| Compound | Space group | System | Method | Temperature coefficient of the phonon-limited resistivity at room temperature (r2SCAN, with any spin-orbit correction) [% per K] |
|---|---|---|---|---|
| LaPt2B2C | #139 | - | Ziman's formula (on r2SCAN's electron-phonon coupling, with PBEsol's spin-orbit correction) | 0.415 |
| CaBi2 | #63 | - | Ziman's formula (on r2SCAN's electron-phonon coupling, with PBEsol's spin-orbit correction) | 0.338 |
| Hf2Pd | #139 | - | Ziman's formula (on r2SCAN's electron-phonon coupling, with PBEsol's spin-orbit correction) | 0.346 |
| MgZn2-type YRe2 | - | - | Ziman's formula (on r2SCAN's electron-phonon coupling, with PBEsol's spin-orbit correction) | 0.352 |
| Sc4AsTe3 | #65 | - | Ziman's formula (on r2SCAN's electron-phonon coupling, with PBEsol's spin-orbit correction) | 0.360 |
| PdGeTe4 | #10 | - | Ziman's formula (on r2SCAN's electron-phonon coupling, with PBEsol's spin-orbit correction) | 0.343 |
| Hf2ZrZnN | Cmcm | - | Ziman's formula (on r2SCAN's electron-phonon coupling, with PBEsol's spin-orbit correction) | 0.369 |
| YIr3P | #107 | - | Ziman's formula (on r2SCAN's electron-phonon coupling, with PBEsol's spin-orbit correction) | 0.360 |
| HfZr4C4 | #87 | - | Ziman's formula (on r2SCAN's electron-phonon coupling, with PBEsol's spin-orbit correction) | 0.485 |
| PtTe | #166 | - | Ziman's formula (on r2SCAN's electron-phonon coupling, with PBEsol's spin-orbit correction) | 0.347 |
| V6Mo5Ir | #71 | - | Ziman's formula (on r2SCAN's electron-phonon coupling, with PBEsol's spin-orbit correction) | 0.396 |
| TlHfTe2 | #164 | - | Ziman's formula (on r2SCAN's electron-phonon coupling, with PBEsol's spin-orbit correction) | 0.339 |
| Th2C2As | #12 | spin-orbit: if heavy | Ziman's formula (on r2SCAN's electron-phonon coupling, with PBEsol's spin-orbit correction) | 0.405 |
| Y2IrGe | #38 | spin-orbit: if heavy | Ziman's formula (on r2SCAN's electron-phonon coupling, with PBEsol's spin-orbit correction) | 0.348 |
| Sc2Hf3N4 | P-3m1 | - | Ziman's formula (on r2SCAN's electron-phonon coupling, with PBEsol's spin-orbit correction) | 0.417 |
| Lu3HfAs4 | #65 | - | Ziman's formula (on r2SCAN's electron-phonon coupling, with PBEsol's spin-orbit correction) | 0.357 |
| Hf5NiSb3 | #193 | - | Ziman's formula (on r2SCAN's electron-phonon coupling, with PBEsol's spin-orbit correction) | 0.350 |
| Ta4NiGa | #124 | - | Ziman's formula (on r2SCAN's electron-phonon coupling, with PBEsol's spin-orbit correction) | 0.357 |
| SrMg2Au4 | #139 | - | Ziman's formula (on r2SCAN's electron-phonon coupling, with PBEsol's spin-orbit correction) | 0.346 |
| ThSc4 | #65 | - | Ziman's formula (on r2SCAN's electron-phonon coupling, with PBEsol's spin-orbit correction) | 0.349 |
| KAgSn3 | #107 | - | Ziman's formula (on r2SCAN's electron-phonon coupling, with PBEsol's spin-orbit correction) | 0.342 |
| TiTa6Nb2 | P-3m1 | - | Ziman's formula (on r2SCAN's electron-phonon coupling, with PBEsol's spin-orbit correction) | 0.352 |
| HfZr2C2 | #12 | spin-orbit: if heavy | Ziman's formula (on r2SCAN's electron-phonon coupling, with PBEsol's spin-orbit correction) | 0.451 |
| Ta3Se2 | #139 | - | Ziman's formula (on r2SCAN's electron-phonon coupling, with PBEsol's spin-orbit correction) | 0.353 |
| Ta2NbB2 | P4/mbm | - | Ziman's formula (on r2SCAN's electron-phonon coupling, with PBEsol's spin-orbit correction) | 0.422 |
| HfTiGe4 | Amm2 | - | Ziman's formula (on r2SCAN's electron-phonon coupling, with PBEsol's spin-orbit correction) | 0.373 |
| LaSnBi | #63 | - | Ziman's formula (on r2SCAN's electron-phonon coupling, with PBEsol's spin-orbit correction) | 0.343 |
| TlSn4Se8 | #166 | - | Ziman's formula (on r2SCAN's electron-phonon coupling, with PBEsol's spin-orbit correction) | 0.347 |
| Sc5TeS5 | #12 | - | Ziman's formula (on r2SCAN's electron-phonon coupling, with PBEsol's spin-orbit correction) | 0.369 |
| LuZr2N3 | #71 | - | Ziman's formula (on r2SCAN's electron-phonon coupling, with PBEsol's spin-orbit correction) | 0.441 |